Computed values

gaseous Se(OMe)2, name: dimethoxoselenium; G0W0@ωB97X-D3(BJ)//ωB97X-D3(BJ) (remark: not checked against measurements); BE of occupied level 9 (levels counted from the highest, degeneracies grouped) 20.6 eV; BE of occupied level 10 (levels counted from the highest, degeneracies grouped) 22.6 eV; BE of occupied level 11 (levels counted from the highest, degeneracies grouped) 23.5 eV; BE of occupied level 12 (levels counted from the highest, degeneracies grouped) 31.0 eV; BE of occupied level 13 (levels counted from the highest, degeneracies grouped) 31.9 eV
gaseous BF(OH)2, name: fluorodihydroxyborane; G0W0@ωB97X-D3(BJ)//ωB97X-D3(BJ) (remark: not checked against measurements); BE of occupied level 9 (levels counted from the highest, degeneracies grouped) 20.4 eV; BE of occupied level 10 (levels counted from the highest, degeneracies grouped) 32.5 eV; BE of occupied level 11 (levels counted from the highest, degeneracies grouped) 33.2 eV; BE of occupied level 12 (levels counted from the highest, degeneracies grouped) 37.9 eV